compound & symmetry & system & theory & root-mean-square displacement of Ru along one axis at 298 K by r2SCAN [Å] \\
\hline
B2 RuGa & Pm-3m, cubic & element: Ru & r2SCAN, harmonic & 0.07 \\